Simulation summary

compound	system	method	remark	nuclear quadrupole coupling constant C_Q of ¹⁷O [MHz]	η (EFG)
InGaZnO$_{4}$ with an amorphous structure	O atom (bonded to 1 In and 2 Ga; 3.59 Å from the defect) at interstitial H (charge -1; as a hydroxyl; nearest metals Ga at 2.4 Å, Zn at 2.6 Å, In at 2.8 Å, Ga at 3.1 Å and Zn at 3.3 Å)	r2SCAN	such values missed their lab check; a learned potential made the glass; metals trap two of the electrons, and in HSE06 such forms are almost never as stable as charge +1; includes a lasting rearrangement of the glass	4.65	0.78